aqueous oxidation of the Si-H bond of Si(OSiH3)3-H (a cluster model of silicon's native oxide) by H2O2 with HF, 3 more explicit waters, c(etchant) = 1 mol/L, etchant preassembled, oxidation in multiple steps by ωB97M-V/C-PCM//B3LYP-D4 (remark: this method missed its lab check) => Gibbs energy change ΔG for forming the prereaction complex from the separated reactants at 25 °C 37.1 kJ mol⁻¹, relative Gibbs energy of the intermediate adduct (25 °C, separated reactants taken as zero) 88.7 kJ mol⁻¹, Gibbs free energy of TS2 (H–O formation, Si–H and O–O cleavage, H transfer) relative to the separated reactants at 25 °C 134.5 kJ mol⁻¹, relative free energy of the product complex (PC) at 25 °C, with the sum of the isolated reactants set to zero -421.1 kJ mol⁻¹
the second transition state in the aqueous cleavage of the Si-N bond of Si(NH2)(OH)2-N(SiH3)2 (a cluster model of silicon nitride) by HF, 3 further explicit waters, etchant at 1 mol/L, associative path; at this point: H transfer by B3LYP-D4/C-PCM => Si-N bond distance (bond to the leaving group) 1.949 Å, imaginary frequency magnitude 434 cm-1
gaseous propene, C atom (bonded to 2 H and C), isolated molecular species by r²SCAN+rVV10 => r(C-H) 1.08 Å, C-C bond distance 1.33 Å
initially bare m-HfO2(-111) at an oxygen replacement density of 5.3 nm⁻², with 2 F taking the place of each O, removal of one surface atom as HfF4(g), cell area 1.31 nm² by HSE06//r²SCAN+rVV10 (remark: not checked against measurements; an upper bound) => minimum removal energy over the sites sampled, any ligands coming from the surface 4.09 eV
Cl⁻ + Se(SiH3) dissociation channel of isolated Se(SiH3)Cl⁻ by ωB97M-V//ωB97X-D3(BJ) (remark: not checked against measurements) => ΔE of dissociation at 0 K 0.89 eV
tetragonal HfCd (P4/nmm, No. 129), at the r2SCAN equilibrium geometry by PBEsol + Boltzmann transport with a constant mean free path (remark: the same calculation in r2SCAN missed its lab check) => Hall carrier concentration nH at 295 K (from the magnitude of the mean RH) 2.09 ×10²² cm⁻³, μ_Hall/ℓ (T = 295 K, MFP ℓ in nm) 2.09 cm²/(V s)
CH3CO* + O* → CH2CO* + OH* step on the (111) surface of Ir by harmonic transition-state theory on RPBE//rev-vdW-DF2 (remark: the barrier may be too low, as DFT didn't follow the whole path) => log10 k_fwd (s⁻¹ per site, unit coverages) at 200 °C -1.9, log10 k_fwd (s⁻¹ per site, unit coverages) at 300 °C 0.5, log10 k_fwd (s⁻¹ per site, unit coverages) at 400 °C 2.2, log10 of the site-normalized backward rate constant in s⁻¹ at unit coverages, 300 °C 7.3
gaseous ZnCl(OtBu), name: (tert-butoxo)chlorozinc by binary-encounter-Bethe (BEB) theory on Hartree-Fock orbitals with an ωB97M-V threshold (remark: not checked against measurements) => peak value of the total electron ionisation cross-section Q_ion 17.2 Å², E(σ_max) for electron-impact ionization 81 eV
orthorhombic Pd3S (Cmcm, No. 63), r2SCAN-relaxed structure, b < c < a by r²SCAN + SOC => specific Sharvin conductance, (111) plane 0.229 ×10¹⁵ S/m²
cubic Li2RhAl (F-43m, No. 216), J ⟂ [10-1] within the (111) surface plane, single crystal, Fuchs-Sondheimer-type diffuse surfaces with p = 0 by r²SCAN + a Boltzmann size-effect model (remark: not checked against measurements; its bulk resistivity comes from a calculation that missed its lab check) => resistivity at 295 K for a film thickness of 5 nm 15.6 μΩ-cm, resistivity at 295 K for a film thickness of 10 nm 11.6 μΩ-cm, resistivity at 295 K for a film thickness of 20 nm 9.40 μΩ-cm
Pt3Sb2 (Ibam), r2SCAN structure, axes c < a < b by PBEsol + Boltzmann transport with a constant mean free path (remark: the same calculation in r2SCAN missed its lab check; the mean Hall coefficient's sign depends on the scattering that is assumed) => ordinary RH (B ∥ a, B → 0, 295 K) 0.738 ×10⁻¹⁰ m³/C, 295 K ordinary Hall coeff. (low field, B along b, − for electrons, + for holes) -1.08 ×10⁻¹⁰ m³/C, low-field ordinary Hall coefficient RH at 295 K for B ∥ c -2.35 ×10⁻¹⁰ m³/C, direction-averaged initial slope dρ_H/dB of the ordinary Hall resistivity at 295 K (negative if electron-like) -0.896 ×10⁻¹⁰ m³/C
Si2H6* → 2 SiH3* step on Mo(110) bearing an adlayer of 2.9 (CH3)3CN/nm², A = 1.75 nm² by harmonic transition-state theory on rev-vdW-DF2 (remark: this method missed its lab check on clean surfaces' barriers; the path may rise further; any barrier to entering the layer is left out; only an estimate, as no saddle converged) => log10 of the reactive sticking coefficient at 300 °C, neglecting site blocking by the layer -4.2
cyclo-CCH(O)CH2CH2CCHCH2CH adsorbed on Ru(0001) by rev-vdW-DF2 (remark: this method missed its lab check) => ΔE_form with H2O, CH4 and H2 gases as the energy reference 7.06 eV
InGaZnO4 in the amorphous phase, O atom (bonded to 1 In and 2 Zn; 2.81 Å from the defect) at an O vacancy holding one H (charge +1; as H on metal; the missing O was bonded to 3 In and 1 Ga; nearest metals In at 2.2 Å, Ga at 2.3 Å, In at 2.3 Å, In at 2.7 Å and Ga at 3.6 Å) by r²SCAN (remark: not checked against measurements; a learned potential made the glass; without the cell's charged background, about 0.2 eV higher per unit of positive charge; with the core hole its sign may differ) => initial-state O 1s binding energy relative to the average for oxygen in the defect-free film -0.68 eV, initial-state O 1s core-level binding energy shift relative to the same atom in the defect-free structure 0.04 eV
bulk SiGe (F-43m) in which 1.56% of the silicon sites are occupied by carbon (impurity density 3.7×10²⁰ cm⁻³), chemically ordered alloy, periodic neutral impurities, r2SCAN lattice of the undoped host, spin-orbit coupling neglected by TASK on r²SCAN geometries (remark: not checked against measurements) => L-valley energy relative to the conduction band minimum in the undoped host 0.541 eV, change from undoped to doped in the band-edge-referenced energy of the L conduction valley 0.053 eV
amorphous SiO2 with 4.1 OH/nm², reaction O-H* + Mo(PhEt)2 → O-Mo(PhEt)(PhEt·H)* (Mo(PhEt)2 = bis(ethylbenzene)molybdenum) at a full inhibitor layer of bis(dimethylamino)dimethylsilane (bound by SiMe2(NMe2)2 + H* → SiC4H12N* + C2H7N; 2.1 per nm²), less one molecule per cell,, 1.45 nm² supercell, gas pressure 10 Pa by transition-state theory on ωB97M-V//r²SCAN+rVV10 (remark: not checked against measurements; a lower path may exist; a spectator ligand has slipped on or left its metal; an unconfirmed saddle; one patch of a glass that a learned potential made; the reference layer relaxed to a lower form; the slab has a lower form; with estimated vibrations) => base-10 logarithm of the per-site net rate in s⁻¹ at 150 °C, assuming no competing reactions -23.1, base-10 logarithm of the per-site net rate in s⁻¹ at 250 °C, assuming no competing reactions -19.1, base-10 logarithm of the per-site net rate in s⁻¹ at 350 °C, assuming no competing reactions -16.3
β-gallium(III) oxide (C2/m, No. 12), Rh_Ga center, 4i Wyckoff site, 6 O neighbours, mean distance 2.00 Å by DD-RSH-CAM (remark: less sure for a partly filled d or f shell; the carriers may be the host's own; a charge may not be stable; the host's gap may be too wide) => E(2+/1+) - E_VBM 1.11 eV, E_CBM - E(2+/1+) 4.63 eV
clean TiO2-terminated (001) surface of tetragonal SrTiO3, etch step CF3I(g) → CF3 (on 1 O and 1 Ti) + I (on 1 Ti) (CF3I breaking its C-I bond), cell area 1.21 nm² by r²SCAN+rVV10 (remark: not checked against measurements) => E_ads of the reactant prior to reaction (more negative = stronger binding) -0.59 eV, reaction energy with the separated reactants as the zero of energy -2.63 eV
amorphous WO3 with 4.1 OH per nm² (a model of tungsten's native oxide), carrying the product of O-H* + Ru(EtCp)2 → O-Ru(EtCp)* + EtCpH, reaction Ru(EtCp)* + H2 → RuH(EtCp)* + H* (with that H on an atom that held the fragment), 1.46 nm² supercell, gas pressure 10 Pa by transition-state theory on r²SCAN+rVV10 (remark: not checked against measurements; may be too low, as electrons probably enter the slab's coarsely sampled conduction band; one patch of a glass that a learned potential made) => Arrhenius parameter Ea for the rate constant from the adsorbed state at 250 °C 1.24 eV, log10 of the prefactor of the reaction from the adsorbed state in s⁻¹ at 250 °C 13.1, log10 of the surface reaction rate constant relative to the adsorbed state, k in s⁻¹, T = 250 °C 1.2, log10(k_−1/s⁻¹) for the reverse step at 250 °C 8.1, log10(r_fwd / s⁻¹) per site at 250 °C, reverse reaction neglected -5.7
rutile germania, diffusion of interstitial Ga, path: the lowest for long-range travel along one line, charge +3 by r²SCAN (remark: a rival form or path lies close; not checked against measurements) => lowest principal value of the elastic dipole difference, saddle point minus orientation-averaged ground state (positive = expansive) -9.9 eV, middle principal value of the elastic dipole difference between the transition state and the orientational average of the ground state, positive for expansion 1.0 eV, largest principal value of the saddle-point elastic dipole tensor relative to the orientationally averaged ground-state dipole tensor (positive for lattice expansion) 1.0 eV
Ge-substituted ZrO2 (monoclinic, P21/c) with a Ge cation fraction of 9.38%, σ = 0, single SQS configuration, Zr29Ge3O64 by DFT-LDA => mean strain-clamped static permittivity, electronic plus ionic 19.2, smallest principal static relative permittivity, strain-clamped 16.4, intermediate principal value of the clamped static dielectric tensor 19.7, largest principal static dielectric constant at fixed strain 21.7
free pair of neutral rubidium and cadmium atoms, pair energy minus the sum of the isolated-atom energies, lowest state found by scalar-relativistic ωB97M-V (remark: not checked against measurements) => interaction potential at an internuclear distance of 1.3 Å 62.24 eV, interaction potential at an internuclear distance of 1.4 Å 43.13 eV, interaction potential at an internuclear distance of 1.5 Å 30.29 eV, interaction potential at an internuclear distance of 1.6 Å 21.56 eV, interaction potential at an internuclear distance of 1.8 Å 11.42 eV, interaction potential at an internuclear distance of 2 Å 6.409 eV
bare WC(0001), ending in W, aniline adsorbed, 0.88 nm² supercell, gas pressure 10 Pa by transition-state theory on optB88-vdW//r²SCAN+rVV10 (remark: not checked against measurements) => log10 of the fractional coverage of physisorbed or chemisorbed intact molecules in equilibrium with the gas at 250 °C, not counting reactions 0.0
H/Si(001)-(2×1) with one C atom at the nearest like surface site not directly bonded to the active site, reaction H* + H* → H2(g) (recombinative desorption) at neighbouring atoms of two dimers in one row (Si-H and Si-H), surface supercell of 2.36 nm² by r²SCAN+rVV10 (remark: not checked against measurements) => ΔE_rxn (separated products) 2.28 eV, reaction energy to the adsorbed products, before desorption 2.23 eV, energy cost of desorbing the gaseous product from the surface 0.05 eV